Simulation summary

zinc-blende CdTe (-0.8% strain applied along the [110] axis) was studied in DFT-PBEsol, where its energy relative to the unstrained cell equals 0.341 meV/atom and its uniaxial stress, positive in tension equals -0.320 GPa.
Ca2Pt5AuAl4 (space group Cmmm) (+1.5% uniaxial strain along [001], other dimensions held) was studied in CHGNet 0.3.0 (machine-learned potential), where its energy relative to the unstrained cell equals 2.383 meV/atom and its uniaxial stress, positive in tension equals 2.583 GPa.
Within DFT-PBEsol, In2Ga2As3Sb (space group P3m1) (-1.6% strain applied along the [1-100] axis) is found to have an energy relative to the unstrained cell of 1.624 meV/atom and a uniaxial stress, positive in tension of -1.189 GPa.
Within vdW-DF2, Mg2ZnO3 (space group P4/nmm) (+3% uniaxial strain along [100]) is found to have an energy relative to the unstrained cell of 6.049 meV/atom and a uniaxial stress, positive in tension of 6.334 GPa.
Within rVV10, Hf2TiS6 (space group P-3m1) ((0001) in-plane biaxial strain of -1%) is found to have an energy relative to the unstrained cell of 2.229 meV/atom and a mean in-plane stress, positive in tension of -1.671 GPa.
Cs2NaRhF6 (space group Fm-3m) (+4.5% biaxial strain in (001), no Poisson relaxation) was studied in DFT (LDA), where its energy relative to the unstrained cell equals 19.59 meV/atom and its mean in-plane stress, positive in tension equals 3.993 GPa.
Within r2SCAN+D3(BJ), MgHg4S4Se (space group R3m) (-1.6% biaxial strain in the (0001) plane) is found to have an energy relative to the unstrained cell of 3.706 meV/atom and a mean in-plane stress, positive in tension of -1.438 GPa.
Within PET-MAD-S 1.6+D3(BJ) (machine-learned potential), O3-NaCoO2 (space group R-3m) ((0001) in-plane biaxial strain of +1%) is found to have an energy relative to the unstrained cell of 2.189 meV/atom and a mean in-plane stress, positive in tension of 3.766 GPa.
Ir4P4Te3S (space group R3) (+3% biaxial strain in (0001), no Poisson relaxation) was studied in MACE-MPA-0 (machine-learned potential), where its energy relative to the unstrained cell equals 34.54 meV/atom and its mean in-plane stress, positive in tension equals 9.217 GPa.
Cr2Mn (space group Cmcm) (+0.8% biaxial strain in the (010) plane) was studied in MEAM (force field), where its energy relative to the unstrained cell equals 1.408 meV/atom and its mean in-plane stress, positive in tension equals 2.310 GPa.
Within r2SCAN+rVV10, SrCaSb4 (space group P-1) (+1% biaxial strain in the (001) plane) is found to have an energy relative to the unstrained cell of 1.558 meV/atom and a mean in-plane stress, positive in tension of 0.776 GPa.
pyrochlore-type Sc2Si2O7 ((111) in-plane biaxial strain of -3%) was studied in r2SCAN+D3(BJ)-ATM, where its energy relative to the unstrained cell equals 28.07 meV/atom and its mean in-plane stress, positive in tension equals -17.25 GPa.
PtAg3 (space group Pm-3m) (+3% strain applied along the [111] axis) was studied in EAM (force field), where its energy relative to the unstrained cell equals 6.632 meV/atom and its uniaxial stress, positive in tension equals 4.243 GPa.
MgCa2F6 (space group P-31m) (+1.5% uniaxial strain along [0001]) was studied in DFT-PBEsol, where its energy relative to the unstrained cell equals 0.465 meV/atom and its uniaxial stress, positive in tension equals 0.749 GPa.
AgTlSe (space group Pnma) (-1.6% biaxial strain in the (010) plane) was studied in DFT-PBEsol, where its energy relative to the unstrained cell equals 1.972 meV/atom and its mean in-plane stress, positive in tension equals -0.854 GPa.
Within DFT-PBEsol, zinc-blende AlSb ((111) in-plane biaxial strain of -2%) is found to have an energy relative to the unstrained cell of 9.017 meV/atom and a mean in-plane stress, positive in tension of -2.461 GPa.
Within DFT-r2SCAN, wurtz-stannite Ag2CdSiS4 ((010) in-plane biaxial strain of +1.2%) is found to have an energy relative to the unstrained cell of 1.438 meV/atom and a mean in-plane stress, positive in tension of 0.874 GPa.
Mg2Zn2S3Se (space group P3m1) (+1% strain applied along the [11-20] axis) was studied in DFT (LDA), where its energy relative to the unstrained cell equals 0.425 meV/atom and its uniaxial stress, positive in tension equals 0.665 GPa.
Hg4SSeTe2 (space group I-42m) (-1.2% strain applied along the [110] axis) was studied in PBEsol0+SOC, where its energy relative to the unstrained cell equals 0.785 meV/atom and its uniaxial stress, positive in tension equals -0.669 GPa.
Within DFT-PBEsol, YScIn2N4 (space group R-3m) (+0.8% strain applied along the [0001] axis) is found to have an energy relative to the unstrained cell of 0.654 meV/atom and a uniaxial stress, positive in tension of 2.300 GPa.
Within DFT-r2SCAN, γ-CsPbI3 (space group Pnma) (-2.4% uniaxial strain along [100], other dimensions held) is found to have an energy relative to the unstrained cell of 1.461 meV/atom and a uniaxial stress, positive in tension of -0.441 GPa.
Within DFT-r2SCAN, Ga2NP (space group R3m) (-3% biaxial strain in the (0001) plane) is found to have an energy relative to the unstrained cell of 22.70 meV/atom and a mean in-plane stress, positive in tension of -8.140 GPa.
Within CHGNet 0.3.0+D3(BJ) (machine-learned potential), stannite Cu2ZnGeSe4 (space group I-42m) (applied [001]–[100] shear of +1.8%) is found to have an energy relative to the unstrained cell of 0.141 meV/atom and a shear stress of 0.140 GPa.
CsInBr2 (space group R-3m) (+2.25% biaxial strain in (0001), no Poisson relaxation) was studied in DFT-r2SCAN, where its energy relative to the unstrained cell equals 4.190 meV/atom and its mean in-plane stress, positive in tension equals 0.670 GPa.